Calculated properties

Formula & Space group & Theory & Remark & Result \\
\hline
tetragonal Ba₂Pd₄CuSb₃ & #115 & DFT-r2SCAN & - & DOS at the Fermi level (SOC included) 0.49 per eV per atom \\
KCaPrCl6 & P-31c & DFT-HSE06 & 4f levels left out & computed smallest direct gap 6.44 eV \\
orthorhombic Y₃AlO₆ & #36 & DFT-r2SCAN & - & m_e* 0.97 m_e \\
orthorhombic MnNi₄Ir & #65 & DFT-r2SCAN & - & CIE L* 85; CIE 1976 a* coordinate 0.00; CIELAB b* 2; CIELAB chroma 2 \\
tetragonal Nb₅VRu₂ & #139 & DFT-r2SCAN & - & imaginary part of the interband dielectric function at 3 eV 20; imaginary part of the interband dielectric function at 5 eV 16 \\
orthorhombic Ca₃Mg₂In₂ & #71 & DFT-r2SCAN & - & magnitude of C_Q(In) 353 MHz; frequency of the uppermost In NQR line 58.2 MHz \\
orthorhombic Sr₂Cu₅Al₅ & #38 & DFT-r2SCAN & - & density of states at the Fermi energy 0.33 per eV per atom \\
tetragonal Pa₂GeAs₃ & #115 & DFT-r2SCAN & - & (ρλ)_max (worst transport axis) 55.8 ×10⁻¹⁶ Ω m² \\